Ga replacing Au (GaAu) (site 1 of 3) in Sn6CuAu5 (C2/m, monoclinic) (1-in-15 replacement) was studied in PBE+D3, where its density of states within about 0.4 eV of the Fermi level equals 0.369 states/eV per atom.
N replacing O (NO) in nickel carbonate (NiCO3) (R-3c, rhombohedral) (16.7% N-doped) was studied in r²SCAN (remark: not the ground state; doubtful: the moment doesn't fit the electron count, so bands are partly filled on this k-mesh), where its theoretical widest gap near the Fermi level equals 1.279 eV and its theoretical gap between filled and empty levels equals 0.000 eV.
An ultrathin sheet of MoSTe was studied in PBEsol, where its mean in-plane Young's modulus of the sheet equals 110.2 N/m.
Within PET-OMat-S (machine-learned potential), As replacing S (AsS) (site 1 of 4) in Zn3Cd3S4Se2 (P3m1, trigonal) (1-in-12 replacement) is found to have a substitution energy of 2.13 eV.
Pt2GeCO2 (Pc, monoclinic) was studied in PBEsol, where its bulk modulus equals 107 GPa.
Within SCAN, a neutral Ge monovacancy (VGe) in ordered Si0.875Ge0.125 (Cm, monoclinic) (32-atom host supercell) (remark: doubtful: the cell, or its vacuum, may be too small for this result) is found to have a theoretical widest gap near the Fermi level of 0.481 eV and a theoretical gap between filled and empty levels of 0.481 eV.
Within CHGNet 0.3.0+D3(BJ) (machine-learned potential), the (11-20) surface plane of ordered Ga0.75Al0.25As (P3m1, trigonal) (slab thickness = 10.1 Å) is found to have a surface energy of 0.52 J/m².
Within r²SCAN+D3(BJ), In5SiGa2Te2Se6 (P3m1, trigonal) (pair in the close arrangement) is found to have a lattice constant a of 7.937 Å, a lattice constant c of 17.16 Å and a shortest distance between the two Si atoms of 3.147 Å.
Within r²SCAN, CrWO6 (Imma, orthorhombic) is found to have a volume of 14.2 Å³ per atom.
The (110) surface of RuCoGa2 (P4/mmm) (8.2 Å film) was studied in r²SCAN, where its work function equals 4.84 eV.
A neutral Ge monovacancy (VGe) (site 2 of 4) in ordered Ge0.8Si0.2 (C2/m, monoclinic) (30-atom cell, Si-rich growth conditions) was studied in PBEsol (remark: doubtful: it includes the strain energy of another functional's geometry), where its formation energy equals 2.56 eV.
Within PBE, As2FeAlO6 (R3m) (remark: doubtful) is found to have a hole mass (harmonic mean over directions) of 2.619 m_e.
tantalum pentoxide (Ta2O5) (Pbam, orthorhombic) was studied in HSE06@PBE, where its theoretical band gap equals 4.86 eV. Experiment gives Ta2O5 (phase not stated) a band gap of 4.0 eV (approximate).
Within PBEsol, Pb2Mo (P6422, hexagonal) is found to have a lattice constant a of 5.437 Å, a lattice constant c of 7.571 Å, a density of 13.12 g/cm³, a mean distance to the nearest neighbour of 2.960 Å and a shortest distance between two atoms of 2.960 Å.
Within WC, the (11-20) surface of InGa2As3 (P3m1) (6.3 Å film) is found to have an ionization energy of 4.96 eV.
An ultrathin sheet of ordered In0.75Ga0.25Se0.75S0.25 was studied in HSE06 (remark: doubtful), where its electron affinity equals 3.95 eV.